Computed values

Formula, Symmetry, Case, Method, Calculated energy gap [eV]
Mg₂ZnO₃, "Immm, no. 71", biaxially strained by +3% in the (001) plane, PBE0@PBE, 5.2
In₂PCl, "P6̄m2, no. 187", at a pressure of 8 GPa, PBEsol0, 0.0